According to LDA, Ta2FeCoPt4 [Cmmm, orthorhombic] has a total magnetic moment per atom of 0.39 μ_B/atom. According to HSE06, HfTi2N2 [Immm, orthorhombic] (at 10 GPa) (remark: without LO-TO splitting) has a highest phonon wavenumber at q = 0 (without LO–TO splitting) of 674 1/cm. According to HSE06, EuCuSF [P4/nmm] has a calculated E_gap of 2.12 eV. According to HSE06, La2Cr2O3Se2 [I4/mmm, tetragonal] (remark: not the ground state) has a maximum local spin moment of 3.303 μB. According to r²SCAN+rVV10, Sr3V2O6 [I4/mmm, tetragonal] has a ΔHf of -2.94 eV atom⁻¹. According to TM, Ti2AgAl3 [R-3m, rhombohedral] has a ΔHf of -0.29 eV atom⁻¹. According to PBEsol, B-V2O5 [C2/c] (+3% shear strain between [001] and [010]) has a static relative permittivity of 75.1. Measurements on unstrained V2O5 (Pmmn) find a static permittivity of 14. According to HSE06, Sc2AlN3 [C2/c, monoclinic] has a density ρ of 4.244 g/cm3, a mean NN distance of 2.125 angstrom, a lattice parameter a of 5.315 angstrom, a cell length b of 9.293 angstrom, a lattice parameter c of 5.317 angstrom and a conventional unit-cell parameter β of 108.7 degrees.